Crystal, Case, Theory, Bader charge of the Co atom [e], Total Bader charge of the ligands [e], Outward displacement of the Co atom [Å], Length of the Co atom's shortest bond to the surface [Å], Number of the Co atom's remaining bonds to the surface
CoCl₂(10-14) with an extra CoCl₂ formula unit, "added Co atom (originally bonded to 4 Cl) carrying 1 acac (the surface has 1 Cl fewer), 1.49 nm² surface cell", r²SCAN+rVV10, 1.27, -0.62, 0.63, 2.22, 2